Compound	Case	Method	Minimum bond length r_min(Ti–F) [angstrom]	Maximum bond length r_max(Ti–F) [angstrom]	Ti–OH distance [angstrom]	Ti–O_w bond distance [angstrom]
aqueous [TiF4(OH)(H2O)]²⁻	octahedral, doublet	B3LYP-D4/C-PCM with no outer waters	1.930	2.016	1.991	2.385